Calculated properties

amorphous SiO<sub>2</sub> with 4.1 OH per 100 Å² of surface, reaction O-H* + HfCpCl3 → O-HfCl3* + CpH (HfCpCl3 = trichloro(cyclopentadienyl)hafnium) at a full inhibitor layer of acetic acid (bound by AcOH + OH* → C2H3O2* + H2O; 3.4 per nm²), surface cell area 1.45 nm² | HSE06-D3(BJ)//r2SCAN+rVV10 (remark: not checked against measurements; one patch of a glass that a learned potential made; the slab has a lower form) | TS energy relative to separated reactants: 1.65 eV | activation energy from the adsorbed state: 2.63 eV | shift of the transition-state energy by the inhibitor, inhibited less uninhibited surface, each at its best site: 1.63 eV | energy change of reaction from isolated reactants to adsorbed products: -0.62 eV | E(separated products) − E(separated reactants): 0.12 eV
clean W(110) surface, reaction Hf(NMe2)4 → C8H23HfN4* + H* (by C-H scission; Hf(NMe2)4 = tetrakis(dimethylamido)hafnium) at a full inhibitor layer of trichloro(propyl)silane (bound by Si(nPr)Cl3 → SiC3H7* + 3 Cl*; 1.3 per nm²), less one molecule per cell,, surface cell area 1.48 nm² | optB88-vdW//r2SCAN+rVV10 (remark: not checked against measurements; the inhibitors move aside, over an unknown barrier) | TS energy relative to separated reactants: -2.94 eV | activation energy from the adsorbed state: 0.42 eV | shift of the transition-state energy by the inhibitor, inhibited less uninhibited surface, each at its best site: -0.01 eV | energy change of reaction from isolated reactants to adsorbed products: -3.72 eV
clean Ru(0001) surface, reaction Ru(tmm)(CO)3 → Ru(tmm)(CO)3* (between the inhibitors; Ru(tmm)(CO)3 = tricarbonyl(trimethylenemethane)ruthenium) at a full inhibitor layer of 1,2,4-triazole (bound by triazole → C2H3N3*; 3.8 per nm²), less one molecule per cell,, surface cell area 1.57 nm² | rev-vdW-DF2//r2SCAN+rVV10 (remark: not checked against measurements; the inhibitors move aside, over an unknown barrier; the top may be a constrained point on the way into the layer) | TS energy relative to separated reactants: -0.21 eV | activation energy from the adsorbed state: 0.44 eV
NH<sub>2</sub>/NH-terminated amorphous Si<sub>3</sub>N<sub>4</sub> (4.3 NH<sub>2</sub>/nm², 4.3 NH/nm²), reaction [C5H7O2]* + HfCp2Cl2 → Cl* + [C5H7O2]Hf(C5H5)2Cl (HfCp2Cl2 = dichlorobis(cyclopentadienyl)hafnium) at a full inhibitor layer of acetylacetone (enol) (bound by Hacac + NH2* → C5H7O2* + NH3; 3.4 per nm²), less one molecule per cell,, surface cell area 1.16 nm² | rev-vdW-DF2//r2SCAN+rVV10 (remark: not checked against measurements; a higher saddle may lie on the way; from a constrained structure, not a true saddle; its edge-sharing tetrahedra may be unusually reactive; one patch of a glass that a learned potential made; the slab has a lower form) | TS energy relative to separated reactants: 2.84 eV | activation energy from the adsorbed state: 3.75 eV
amorphous HfO<sub>2</sub> with 6.7 OH per 100 Å² of surface, reaction [C2H3O2]* + HfCp2Me2 → Me* + [C2H3O2]Hf(C5H5)2Me* (HfCp2Me2 = bis(cyclopentadienyl)dimethylhafnium) at a full inhibitor layer of acetic acid (bound by AcOH + OH* → C2H3O2* + H2O; 6.7 per nm²), surface cell area 1.19 nm² | rev-vdW-DF2//r2SCAN+rVV10 (remark: not checked against measurements; from a constrained structure, not a true saddle; one patch of a glass that a learned potential made) | TS energy relative to separated reactants: 1.16 eV | activation energy from the adsorbed state: 1.87 eV